DD-RSH-CAM predicts that yttrium at the tungsten position (Y_W) in 2H-WS2 (sublattice concentration 1/8) (remark: doubtful: the moment doesn't fit the electron count, so bands are partly filled on this k-mesh) has a total spin moment m_s of the cell of 2.5 μ_B and a largest atomic spin magnetic moment of 0.513 μ_B.
r²SCAN+rVV10 predicts that the neutral aluminum vacancy (V_Al) (site 1 of 3) in In2Ga2Al3N7 (space group R3m) (periodic cell with 42 atoms) has a total spin moment m_s of the cell of 3 μ_B and a largest atomic spin magnetic moment of 0.603 μ_B.
DFT-PBEsol gives palladium at the bismuth position (Pd_Bi) (6-fold site) in BiO2 (space group P-1) (sublattice concentration 1/12) a total spin moment m_s of the cell of 1 μ_B and a largest atomic spin magnetic moment of 0.191 μ_B.
DFT (r2SCAN) gives platinum at the tellurium position (Pt_Te) in TeO3 (space group R-3c) (sublattice concentration 1/8) a total spin moment m_s of the cell of 2 μ_B and a largest atomic spin magnetic moment of 0.517 μ_B.
DFT (r2SCAN) gives tellurium at the iodine position (Te_I) in Ba2AgO6I (space group R-3) (sublattice concentration 1/4) (remark: doubtful) a total spin moment m_s of the cell of 0.407 μ_B and a largest atomic spin magnetic moment of 0.102 μ_B.
DFT (r2SCAN) predicts that germanium at the aluminum position (Ge_Al) in AlVO4 (space group P2/c) (sublattice concentration 1/4) has a total spin moment m_s of the cell of 1 μ_B and a largest atomic spin magnetic moment of 0.704 μ_B.
hybrid DFT (HSE06) gives germanium at the gallium position (Ge_Ga) (site 1 of 4) in Ga4Al3As6Sb (space group R3m) (sublattice concentration 1/12) (remark: doubtful) a total spin moment m_s of the cell of 0.500 μ_B and a largest atomic spin magnetic moment of 0.054 μ_B.
SCAN+rVV10 gives Cd substituting for Bi (site 1 of 2) in SrBi2O4 (space group C2/m) (1 in 8) a total spin moment m_s of the cell of 1 μ_B and a largest atomic spin magnetic moment of 0.508 μ_B.